| formula | space group | functional | volume [Å³ per atom] |
|---|---|---|---|
| ilmenite-type ZnSnO3 | R-3 | HSE06 hybrid DFT | 11.5 |